With optB88-vdW//rev-vdW-DF2, we obtain for SiH3CH3* → SiH2CH3* + H* on NiSi(111) (Ni/Si-terminated) with 1.9 nm⁻² of preadsorbed acetylacetonate (1.54 nm² cell, acac: acetylacetonate) (remark: the same calculation in rev-vdW-DF2 missed its lab check on clean surfaces' barriers; the clean surface's cell may differ in width; it binds differently on the clean surface) a change in transition-state energy from the clean surface, with both energies relative to the gas of -0.06 eV. With rev-vdW-DF2, we obtain for the reaction H2* → 2 H* on Si-terminated CoSi2(111) precovered with 10.8 H per nm² (1.12 nm² cell) (remark: this method missed its lab check on clean surfaces' barriers; the clean surface's value is doubtful; it binds differently on the clean surface) a change in transition-state energy from the clean surface, with both energies relative to the gas of 0.36 eV.